Calculated properties

ZnSiN2 [P3m1]
functional: MACE-MPA-0+D3(BJ) (machine-learned potential)
volume: 11 Å^3/atom

Al₃Ni [R-3m]
functional: MEAM (force field)
volume: 15 Å^3/atom